DFT results

PET-MAD-S 1.6 (machine-learned potential) run on cubic AlPtSi in F-43m, no. 216 finished: isotropic shear modulus μ (Hill approximation) = 45.47 GPa, polycrystalline Young's modulus (Hill) = 124.2 GPa, elastic stiffness constant C11 = 192.8 GPa, elastic stiffness constant C12 = 134.2 GPa, elastic stiffness constant C44 = 61.03 GPa, Poisson's ratio (Hill) = 0.365
DFT (PBEsol) run on cubic SnNi2 in Fd-3m, no. 227 finished: isotropic shear modulus μ (Hill approximation) = 38.01 GPa, polycrystalline Young's modulus (Hill) = 105.4 GPa, elastic stiffness constant C11 = 174.0 GPa, elastic stiffness constant C12 = 144.5 GPa, elastic stiffness constant C44 = 70.17 GPa, Poisson's ratio (Hill) = 0.386
DFT (PBEsol) run on SnSi5 in C2/m finished: isotropic shear modulus μ (Hill approximation) = 51.12 GPa, polycrystalline Young's modulus (Hill) = 126.8 GPa, Poisson's ratio (Hill) = 0.240, empirically estimated Vickers hardness = 7.719 GPa, polycrystalline longitudinal sound velocity = 6.791 km s⁻¹
Stillinger-Weber (force field) run on monoclinic ZnCd5TeS3Se2 in Cm, no. 8 finished: isotropic shear modulus μ (Hill approximation) = 32.38 GPa, polycrystalline Young's modulus (Hill) = 82.08 GPa, highest Gamma-point phonon wavenumber of the calculated cell = 403.2 cm⁻¹, excess enthalpy over a mechanical mixture of Cm Cd5ZnS4Se2 and Cm Cd5ZnTe4Se2 = 27.17 meV/atom, Poisson's ratio (Hill) = 0.268, polycrystalline longitudinal sound velocity = 4.377 km s⁻¹
PET-OMat-S (machine-learned potential) run on hexagonal WNb4CN4 in P-6m2, no. 187 finished: isotropic shear modulus μ (Hill approximation) = 188.3 GPa, polycrystalline Young's modulus (Hill) = 469.7 GPa, elastic stiffness constant C11 = 549.9 GPa, elastic stiffness constant C12 = 178.2 GPa, elastic stiffness constant C13 = 163.4 GPa, elastic stiffness constant C33 = 688.0 GPa
SevenNet-0 (machine-learned potential) run on tetragonal AuHfTi in P4/nmm, no. 129 (remark: doubtful: it relaxed to a cell whose proportions differ from the given one's by over 8%) finished: isotropic shear modulus μ (Hill approximation) = 7.75 GPa, polycrystalline Young's modulus (Hill) = 22.80 GPa, elastic stiffness constant C11 = 129.9 GPa, elastic stiffness constant C12 = 129.4 GPa, elastic stiffness constant C13 = 123.5 GPa, elastic stiffness constant C33 = 155.8 GPa
MACE-MPA-0 (machine-learned potential) run on monoclinic InTl2Na3O6 in C2/m, no. 12 finished: isotropic shear modulus μ (Hill approximation) = 38.91 GPa, polycrystalline Young's modulus (Hill) = 99.08 GPa, Poisson's ratio (Hill) = 0.273, polycrystalline longitudinal sound velocity = 4.231 km s⁻¹, polycrystalline transverse sound velocity = 2.364 km s⁻¹, θD from elastic constants = 327.6 K
PET-OMAD-S (machine-learned potential) run on hexagonal RhLaP in P-6m2, no. 187 finished: isotropic shear modulus μ (Hill approximation) = 23.43 GPa, polycrystalline Young's modulus (Hill) = 65.70 GPa, elastic stiffness constant C11 = 169.1 GPa, elastic stiffness constant C12 = 138.1 GPa, elastic stiffness constant C13 = 89.86 GPa, elastic stiffness constant C33 = 107.9 GPa
SevenNet-0 (machine-learned potential) run on tetragonal TiZnBaSe4 in P4/nbm, no. 125 finished: isotropic shear modulus μ (Hill approximation) = 9.77 GPa, polycrystalline Young's modulus (Hill) = 25.38 GPa, elastic stiffness constant C11 = 33.61 GPa, elastic stiffness constant C12 = 13.91 GPa, elastic stiffness constant C13 = 12.17 GPa, elastic stiffness constant C33 = 46.54 GPa
PET-OMAD-S (machine-learned potential) run on cubic Al3Ti finished: isotropic shear modulus μ (Hill approximation) = 58.81 GPa, polycrystalline Young's modulus (Hill) = 147.0 GPa, elastic stiffness constant C11 = 163.2 GPa, elastic stiffness constant C12 = 65.02 GPa, elastic stiffness constant C44 = 66.37 GPa, Poisson's ratio (Hill) = 0.249 [experiment: Al3Ti (DO_22, I4/mmm): Young's modulus 216 GPa (298 K); Al3Ti (I4/mmm): Poisson's ratio 0.18; Al3Ti (tI8, I4/mmm): shear modulus 93 GPa (polycrystal, average of single-crystal constants)]
PET-OMat-S (machine-learned potential) run on rhombohedral Nb3TiTa2 in R-3m, no. 166 finished: isotropic shear modulus μ (Hill approximation) = 43.12 GPa, polycrystalline Young's modulus (Hill) = 119.1 GPa, elastic stiffness constant C11 = 242.9 GPa, elastic stiffness constant C12 = 156.8 GPa, elastic stiffness constant C13 = 116.1 GPa, elastic stiffness constant C33 = 245.9 GPa
PET-MAD-S 1.6 (machine-learned potential) run on Cs2Au2Zn2Te3Se in Cm finished: isotropic shear modulus μ (Hill approximation) = 7.02 GPa, polycrystalline Young's modulus (Hill) = 18.70 GPa, highest Gamma-point phonon wavenumber of the calculated cell = 207.2 cm⁻¹, excess enthalpy over a mechanical mixture of Cmme CsAuZnSe2 and Cmme CsAuZnTe2 = 4.136 meV/atom, Poisson's ratio (Hill) = 0.332, polycrystalline longitudinal sound velocity = 2.118 km s⁻¹
r2SCAN+rVV10 run on TlCdFCl2 in P21/m finished: isotropic shear modulus μ (Hill approximation) = 9.00 GPa, polycrystalline Young's modulus (Hill) = 23.49 GPa, Poisson's ratio (Hill) = 0.305
DFT (PBEsol) run on Cd7S4Te3 in R3m finished: isotropic shear modulus μ (Hill approximation) = 15.28 GPa, polycrystalline Young's modulus (Hill) = 41.58 GPa, elastic stiffness constant C11 = 74.08 GPa, elastic stiffness constant C12 = 38.73 GPa, elastic stiffness constant C13 = 34.98 GPa, elastic stiffness constant C33 = 82.26 GPa
PET-OMat-S+D3(BJ) (machine-learned potential) run on monoclinic ScBr2I in C2/m, no. 12 finished: isotropic shear modulus μ (Hill approximation) = 7.77 GPa, polycrystalline Young's modulus (Hill) = 20.02 GPa, Poisson's ratio (Hill) = 0.288
MACE-MPA-0+D3(BJ) (machine-learned potential) run on rhombohedral ordered In0.5Ga0.5S0.5Se0.5 in R3m, no. 160 finished: isotropic shear modulus μ (Hill approximation) = 21.62 GPa, polycrystalline Young's modulus (Hill) = 54.21 GPa, elastic stiffness constant C11 = 80.88 GPa, elastic stiffness constant C12 = 28.58 GPa, elastic stiffness constant C13 = 14.04 GPa, elastic stiffness constant C33 = 61.64 GPa